Within r2SCAN, Al2 S1 Te2 [#44] is found to have a hole mass (harmonic mean over directions) of 0.618 m_e, a shear modulus (Hill average) of 17.71 GPa, a Young's modulus (Hill average) of 43.17 GPa, a Poisson's ratio (Hill average) of 0.219 and a longitudinal speed of sound in a polycrystal of 3.586 km/s. Within AK13, Cd2 Hg1 S2 Te1 [#119] is found to have a theoretical smallest direct gap of 1.358 eV. Cm$_3$CdO$_4$ [#166] was studied in HSE06 (remark: doubtful), where its density of states within about 0.4 eV of the Fermi level equals 0.260 states/eV per atom. Al4 In1 N1 Sb4 [#82] (pressurized to 1 GPa) was studied in HSEsol, where its theoretical band gap equals 1.0 eV. Co1 N2 O8 Sr2 [#12] (pressurized to 2 GPa) was studied in PBEsol+DMFT, where its largest lasting moment of a d shell in the paramagnet equals 2.825 μB and its largest instantaneous moment of a d shell equals 2.862 μB. YNiAl4Ge2 [R-3m] was studied in mBEEF, where its density of states within about 0.2 eV of the Fermi level equals 0.166 states/eV per atom. Cl3 Fe1 Rb1 [#221] was studied in MACE-MPA-0 (machine-learned potential), where its volume equals 25 Å³ per atom. Within r²SCAN+D3(BJ), tetragonal CHN (pressurized to 2 GPa) (remark: doubtful) is found to have a hole mass (harmonic mean over directions) of 2.113 m_e. Ca4NiS6 [R-3c] was studied in PET-OMAD-S (machine-learned potential), where its bulk modulus equals 51 GPa. In the lab, unstrained In2Si2O7 (C2/m) shows a density of 5112 kg/m³. indium pyrosilicate [#11] (uniaxial strain ε = -0.75% along [100]) was studied in r2SCAN, where its lattice constant a equals 4.911 Å, its lattice constant b equals 7.729 Å, its lattice constant c equals 7.245 Å, its density equals 5.101 g/cm³, its mean distance to the nearest neighbour equals 1.711 Å and its shortest distance from In to its first shell of neighbours equals 2.122 Å. In the lab, unstrained ZnSe (F-43m) shows a band gap of 2.67 eV (300 K, direct). Within PBEsol, zinc(II) selenide [#160] ((0001) biaxial strain, ε = +0.5%) is found to have a theoretical smallest direct gap of 1.242 eV. Al4 B1 Ga1 P6 [#8] (uniaxial strain ε = +2% along [010]) was studied in PBEsol, where its volume equals 19 Å³ per atom.